Relaxed structures from a DFT study of a Ga dangling bond (backed by two As and one O) near the interface of Al2O3 on Ga-terminated GaAs(001)

They can include metastable forms and reference structures, such as a clean host or a free molecule. Learned potentials proposed many of the starting structures, and made any amorphous part.

A reaction's end (Al56As48FGa56H2O95, net moment 1 μB), relaxed in r2SCAN under constraints:
258
Lattice="11.3358 0 0 0 11.3358 0 -0.0466 0.1965 31.2178" pbc="T T T"
Ga 0.034 11.328 0.132
Ga 8.147 2.661 0.195
O 1.639 3.911 0.174
Ga 8.616 8.705 0.15
Ga 2.544 8.808 0.21
H 0.762 3.516 0.303
Ga 5.815 5.509 0.301
Ga 5.252 0.398 0.486
Ga 2.922 2.761 1.061
As 9.742 4.288 1.387
As 1.216 7.152 1.459
As 7.033 7.274 1.501
As 4.047 10.032 1.715
As 9.85 10.099 1.7
As 1.243 1.321 1.92
As 6.92 1.451 1.863
As 4.308 4.468 1.899
Ga 8.437 5.762 2.928
Ga 11.151 2.983 3.033
Ga 2.642 5.852 3.047
Ga 5.569 8.6 3.013
Ga 11.241 8.555 3.019
Ga 8.392 0.032 3.186
Ga 5.649 2.974 3.293
Ga 2.738 11.336 3.297
As 9.82 7.143 4.448
As 9.79 1.548 4.511
As 1.291 4.353 4.464
As 7.087 4.433 4.545
As 4.126 7.218 4.466
As 6.956 9.953 4.539
As 4.162 1.515 4.598
As 1.272 9.918 4.576
Ga 11.219 0.097 5.915
Ga 2.705 2.945 5.943
Ga 5.559 5.794 5.897
Ga 11.233 5.762 5.911
Ga 8.408 8.538 5.917
Ga 5.585 0.081 5.979
Ga 8.425 2.954 5.968
Ga 2.743 8.575 5.973
As 4.16 4.362 7.325
As 9.818 9.996 7.323
As 1.305 1.496 7.351
As 7.004 1.523 7.364
As 9.844 4.351 7.37
As 1.318 7.158 7.362
As 6.976 7.165 7.36
As 4.154 10.005 7.375
Ga 2.734 0.084 8.784
Ga 8.429 0.085 8.753
Ga 5.565 2.937 8.767
Ga 11.234 2.913 8.779
Ga 8.399 5.744 8.779
Ga 2.758 5.765 8.766
Ga 5.579 8.596 8.787
Ga 11.246 8.605 8.771
As 1.341 4.333 10.145
As 4.167 1.5 10.179
As 9.829 1.48 10.202
As 6.988 4.33 10.211
As 4.153 7.191 10.203
As 9.814 7.183 10.172
As 1.332 10.002 10.224
As 7.02 10.019 10.167
Ga 11.274 5.767 11.541
Ga 5.613 0.085 11.588
Ga 11.262 0.096 11.649
Ga 2.727 2.916 11.566
Ga 8.383 2.864 11.624
Ga 5.585 5.79 11.615
Ga 8.412 8.605 11.606
Ga 2.752 8.591 11.677
As 4.128 4.343 12.946
As 9.877 4.313 12.914
As 1.358 1.533 13.045
As 1.308 7.123 13.044
As 6.966 7.252 13.04
As 4.238 10.032 13.039
As 9.855 9.973 13.045
As 6.973 1.454 13.094
Ga 8.472 5.76 14.237
Ga 2.868 0.162 14.429
Ga 5.473 2.945 14.395
Ga 11.258 2.983 14.434
Ga 2.76 5.698 14.443
Ga 11.292 8.589 14.493
Ga 8.415 11.312 14.493
Ga 5.53 8.605 14.598
As 6.982 4.437 15.568
As 9.858 1.486 15.794
As 9.825 7.039 15.815
As 1.573 9.965 15.77
As 1.345 4.309 15.949
As 3.992 7.178 15.898
As 4.111 1.641 15.982
As 7.075 9.949 16.084
Ga 8.215 2.893 16.884
Ga 0.216 0.19 16.966
Ga 5.617 5.809 17.044
Ga 5.808 0.397 17.22
Ga 0.158 5.977 17.315
Ga 8.207 8.014 17.343
Ga 2.376 2.718 17.597
Ga 2.648 8.575 17.684
O 6.985 1.782 17.882
O 6.668 7.146 17.947
O 0.9 7.679 17.893
H 5.037 4.733 18.035
O 1.286 1.234 18.177
O 8.709 3.695 18.446
O 11.164 10.407 18.421
O 4.322 8.395 18.638
O 4.789 11.226 18.687
Al 11.104 8.701 18.805
O 11.257 5.085 18.917
O 9.428 8.005 18.857
O 2.829 3.882 18.989
O 2.318 9.975 19.209
Al 7.549 2.427 19.498
Al 5.831 7.615 19.539
Al 1.12 11.29 19.549
Al 10.036 3.869 19.669
Al 4.02 9.747 19.787
Al 5.218 0.781 20.106
O 6.402 3.778 20.081
Al 4.404 4.042 20.063
Al 1.392 4.748 20.112
O 4.936 6.06 20.201
O 6.93 0.75 20.315
O 9.143 2.298 20.297
O 0.351 3.164 20.332
O 1.896 6.594 20.269
O 7.357 6.904 20.4
O 6.085 9.301 20.438
Al 8.894 7.686 20.584
O -0.012 8.592 20.58
O 4.364 2.229 20.68
Al 7.255 5.193 20.813
O 10.905 11.28 20.769
O 9.065 4.902 20.86
O 1.869 0.88 20.987
Al 3.483 6.684 21.028
O 8.75 9.365 21.12
O 3.84 8.439 21.16
Al 7.345 10.503 21.214
O 4.286 11.012 21.181
O 3.112 4.654 21.258
Al 9.747 1.126 21.356
Al 0.59 7.067 21.4
O 0.331 5.284 21.645
Al 10.42 9.799 21.59
Al 0.91 2.205 21.654
Al 3.396 1.192 21.823
O 9.907 7.125 22.048
O 8.578 0.248 22.236
Al 5.037 9.272 22.24
Al 10.016 5.248 22.397
O 6.79 5.206 22.534
O 10.783 1.847 22.613
O 2.2 2.731 22.788
O 6.479 10.323 22.844
O 3.575 6.537 22.902
Al 3.028 4.472 23.014
O 1.075 7.678 23.005
O 6.051 7.864 23.03
O 6.699 2.105 23.265
O 9.04 3.849 23.315
Al 5.416 6.178 23.327
O 10.772 9.687 23.32
O 4.008 0.853 23.458
Al 7.251 3.789 23.52
O 4.673 4.358 23.619
O 3.739 9.404 23.593
Al 7.687 0.355 23.781
Al 10.667 7.604 23.824
Al 2.678 7.912 23.765
Al 9.869 2.459 24.01
O 10.667 5.81 24.028
Al 7.153 8.854 24.081
O 1.505 0.686 24.253
Al 5.362 1.611 24.28
O 2.094 4.427 24.542
Al 0.393 10.669 24.471
Al 3.094 10.891 24.45
Al 1.574 2.568 24.587
O 8.266 10.179 24.555
O 8.787 7.795 24.675
O 8.789 1.404 24.868
O 11.206 3.102 24.922
O 1.775 9.7 25.023
O 5.316 6.266 25.085
O 6.452 0.502 25.222
O 6.846 4.176 25.184
Al 5.033 4.441 25.422
Al 10.901 4.804 25.421
O 2.376 7.194 25.44
O 4.701 2.641 25.525
Al 9.494 9.37 25.496
O 11.037 8.165 25.559
O 6.128 8.942 25.618
O 10.615 10.773 25.822
O 4.007 11.387 25.929
Al 2.295 5.473 25.975
Al 1.352 8.446 26.21
O 2.05 2.28 26.347
O 9.407 5.156 26.325
Al 5.866 7.323 26.35
Al 5.672 10.519 26.361
Al 7.838 1.192 26.484
Al 8.964 7.079 26.498
Al 3.72 1.715 26.597
Al 7.65 4.521 26.737
O 3.773 4.858 26.682
O 0.69 5.3 26.711
O 7.344 6.488 26.832
O 8.044 2.792 27.14
O 8.873 8.9 27.083
O 4.614 7.203 27.595
Al 10.533 11.072 27.552
O 6.669 11.484 27.614
Al 0.847 2.296 27.709
O 2.082 8.982 27.749
O 10.717 3.243 27.777
O 6.095 4.492 27.828
O 4.82 9.808 27.819
O 9.092 0.658 27.863
O 0.685 0.556 28.025
O 9.957 6.914 27.998
Al 10.391 5.159 28.091
O 4.343 1.651 28.222
Al 4.578 5.511 28.291
Al 3.745 8.516 28.381
O 10.999 9.681 28.503
Al 9.172 2.608 28.628
O 8.709 4.53 28.827
Al 9.634 8.541 28.751
Al 4.795 11.272 28.755
Al 1.406 10.323 28.899
O 1.86 2.832 29.063
Al 7.62 11.435 29.219
Al 7.019 4.84 29.309
O 3.189 5.274 29.29
O 2.996 11.26 29.265
Al 3.109 1.686 29.508
O 0.142 5.358 29.57
Al 1.725 4.553 29.662
O 5.781 6.068 29.716
O 8.384 9.817 29.7
O 7.95 1.809 29.821
F 10.27 2.434 30.106
O 3.503 8.444 30.063
O 5.928 11.316 30.097
O 9.743 7.723 30.466
O 1.145 10.12 30.682
O 6.91 4.222 30.953
O 3.892 1.915 31.053
Ga 10.794 6.278 31.115

A reaction's end (Al56As48FGa56H2O95, net moment 1 μB), relaxed in r2SCAN:
258
Lattice="11.3358 0 0 0 11.3358 0 -0.0466 0.1965 31.2178" pbc="T T T"
Ga 8.28 2.683 0.124
Ga 8.619 8.693 0.15
O 1.659 3.932 0.19
Ga 2.583 8.793 0.23
Ga 0.087 11.24 0.223
Ga 5.864 5.484 0.319
H 0.774 3.591 0.397
Ga 5.289 0.415 0.476
Ga 2.944 2.764 1.061
As 9.758 4.348 1.477
As 1.249 7.145 1.469
As 7.051 7.272 1.515
As 4.077 10.054 1.717
As 9.857 10.059 1.728
As 6.997 1.484 1.803
As 1.266 1.335 1.943
As 4.345 4.455 1.908
Ga 8.467 5.805 2.983
Ga 11.281 8.541 3.04
Ga 5.588 8.613 3.017
Ga 11.177 3.011 3.065
Ga 2.679 5.851 3.055
Ga 8.411 0.054 3.178
Ga 5.712 2.966 3.277
Ga 2.773 11.35 3.312
As 9.815 1.553 4.518
As 1.335 4.36 4.486
As 4.155 7.224 4.472
As 9.854 7.166 4.491
As 6.986 9.965 4.538
As 4.213 1.524 4.597
As 7.112 4.439 4.559
As 1.302 9.927 4.582
Ga 11.246 0.104 5.921
Ga 5.583 5.798 5.907
Ga 11.266 5.763 5.931
Ga 8.435 8.564 5.936
Ga 5.616 0.083 5.985
Ga 2.751 2.949 5.951
Ga 8.45 2.959 5.977
Ga 2.769 8.579 5.979
As 4.189 4.37 7.34
As 9.846 10.012 7.339
As 1.338 1.502 7.352
As 7.03 1.528 7.372
As 9.869 4.352 7.379
As 1.346 7.166 7.374
As 7.001 7.174 7.364
As 4.181 10.008 7.38
Ga 2.758 0.086 8.788
Ga 8.452 0.095 8.765
Ga 5.59 2.94 8.775
Ga 11.262 2.914 8.783
Ga 8.422 5.749 8.783
Ga 2.782 5.769 8.777
Ga 5.602 8.599 8.793
Ga 11.27 8.61 8.78
As 4.188 1.503 10.184
As 9.854 1.486 10.21
As 1.362 4.336 10.151
As 7.012 4.335 10.216
As 4.176 7.196 10.211
As 9.835 7.188 10.177
As 1.355 10.007 10.23
As 7.041 10.023 10.172
Ga 11.291 5.768 11.544
Ga 5.631 0.086 11.592
Ga 2.746 2.916 11.57
Ga 8.404 2.868 11.63
Ga 5.605 5.791 11.619
Ga 8.43 8.607 11.609
Ga 11.282 0.098 11.655
Ga 2.772 8.593 11.682
As 4.145 4.343 12.948
As 9.895 4.316 12.919
As 1.375 1.535 13.049
As 1.324 7.125 13.046
As 6.983 7.254 13.043
As 4.255 10.035 13.042
As 9.872 9.975 13.048
As 6.99 1.456 13.096
Ga 8.486 5.76 14.237
Ga 2.882 0.162 14.432
Ga 5.486 2.944 14.397
Ga 11.273 2.983 14.437
Ga 2.773 5.697 14.442
Ga 11.305 8.587 14.495
Ga 8.429 11.311 14.495
Ga 5.543 8.605 14.599
As 6.994 4.437 15.566
As 9.87 1.486 15.795
As 9.835 7.039 15.815
As 1.584 9.963 15.771
As 4.002 7.179 15.895
As 4.121 1.641 15.983
As 1.359 4.308 15.951
As 7.086 9.948 16.085
Ga 8.221 2.89 16.883
Ga 0.224 0.186 16.964
Ga 5.623 5.805 17.039
Ga 5.814 0.392 17.22
Ga 0.164 5.972 17.313
Ga 8.211 8.01 17.341
Ga 2.383 2.713 17.598
Ga 2.652 8.572 17.683
O 6.992 1.777 17.878
O 6.672 7.143 17.944
O 0.905 7.674 17.891
H 5.039 4.729 18.027
O 1.292 1.228 18.178
O 8.708 3.693 18.445
O 11.168 10.401 18.417
O 4.322 8.387 18.636
O 4.79 11.221 18.683
Al 11.107 8.695 18.801
O 11.257 5.078 18.913
O 9.431 7.996 18.854
O 2.831 3.878 18.992
O 2.321 9.968 19.209
Al 7.548 2.422 19.495
Al 5.828 7.607 19.535
Al 1.122 11.282 19.548
Al 10.034 3.865 19.667
Al 4.024 9.739 19.786
Al 5.215 0.776 20.104
O 6.398 3.77 20.078
Al 4.402 4.036 20.068
Al 1.391 4.742 20.11
O 4.933 6.049 20.199
O 6.927 0.744 20.31
O 9.142 2.292 20.294
O 0.349 3.157 20.33
O 1.899 6.586 20.266
O 7.352 6.897 20.398
O 6.081 9.294 20.431
Al 8.89 7.677 20.578
O -0.009 8.587 20.576
O 4.361 2.223 20.68
Al 7.246 5.186 20.813
O 10.904 11.273 20.766
O 9.058 4.897 20.857
O 1.866 0.873 20.987
Al 3.482 6.675 21.031
O 8.747 9.357 21.108
O 3.841 8.43 21.158
Al 7.341 10.493 21.204
O 4.285 11.006 21.179
O 3.11 4.647 21.265
Al 9.743 1.118 21.35
Al 0.591 7.062 21.394
O 0.326 5.28 21.636
Al 10.416 9.791 21.583
Al 0.906 2.198 21.652
Al 3.394 1.184 21.82
O 9.903 7.121 22.041
O 8.572 0.237 22.226
Al 5.034 9.261 22.241
Al 10.012 5.244 22.388
O 6.774 5.197 22.532
O 10.778 1.84 22.61
O 2.189 2.724 22.792
O 6.476 10.312 22.835
O 3.567 6.531 22.906
Al 3.016 4.465 23.021
O 1.071 7.674 23
O 6.043 7.853 23.033
O 6.692 2.108 23.262
O 9.037 3.845 23.313
Al 5.405 6.167 23.338
O 10.764 9.675 23.314
O 4.002 0.849 23.457
Al 7.248 3.789 23.526
O 4.656 4.351 23.638
O 3.735 9.396 23.592
Al 7.673 0.339 23.766
Al 10.663 7.601 23.813
Al 2.669 7.906 23.771
Al 9.856 2.446 24.004
O 10.67 5.808 24.012
Al 7.146 8.84 24.084
O 1.498 0.674 24.25
Al 5.354 1.615 24.277
Al 3.088 10.884 24.445
O 2.059 4.421 24.539
Al 0.388 10.655 24.463
Al 1.558 2.555 24.586
O 8.257 10.169 24.554
O 8.777 7.787 24.669
O 8.78 1.381 24.848
O 11.188 3.081 24.932
O 1.77 9.683 25.016
O 5.302 6.263 25.094
O 6.434 0.486 25.202
O 6.845 4.191 25.183
Al 5.034 4.436 25.443
Al 10.897 4.795 25.397
O 2.353 7.178 25.445
O 4.701 2.632 25.536
Al 9.487 9.361 25.49
O 11.027 8.152 25.554
O 6.118 8.932 25.618
O 10.617 10.755 25.817
O 3.989 11.378 25.927
Al 2.27 5.457 25.977
Al 1.338 8.439 26.21
O 2.034 2.271 26.35
O 9.41 5.15 26.298
Al 5.86 7.315 26.356
Al 5.65 10.508 26.354
Al 7.823 1.153 26.455
Al 8.963 7.071 26.488
Al 3.708 1.705 26.596
Al 7.652 4.524 26.75
O 3.744 4.844 26.675
O 0.666 5.255 26.722
O 7.342 6.49 26.837
O 7.991 2.764 27.09
O 8.873 8.893 27.079
Al 10.523 11.057 27.545
O 4.602 7.191 27.595
O 6.663 11.449 27.589
Al 0.829 2.277 27.709
O 9.082 0.644 27.826
O 10.678 3.193 27.838
O 6.043 4.495 27.8
O 2.062 8.967 27.756
O 4.788 9.798 27.808
O 0.67 0.541 28.032
O 9.957 6.907 27.988
Al 10.38 5.151 28.073
O 4.316 1.627 28.226
Al 4.53 5.5 28.282
Al 3.728 8.499 28.379
O 10.986 9.675 28.516
Al 9.07 2.618 28.571
O 8.618 4.554 28.681
Al 9.626 8.527 28.749
Al 4.75 11.245 28.765
Al 1.385 10.304 28.914
O 1.824 2.815 29.081
Al 7.592 11.399 29.194
Al 6.971 4.85 29.275
O 3.124 5.285 29.256
O 2.965 11.249 29.287
Al 3.087 1.676 29.516
O 0.098 5.339 29.583
Al 1.684 4.543 29.669
O 5.721 6.031 29.733
O 8.372 9.793 29.695
O 7.919 1.758 29.767
O 3.518 8.446 30.063
O 5.908 11.283 30.083
F 9.958 2.843 30.251
O 9.743 7.712 30.467
O 1.15 10.07 30.702
O 7.007 4.244 30.924
O 3.901 1.919 31.044
Ga 10.789 6.275 31.142
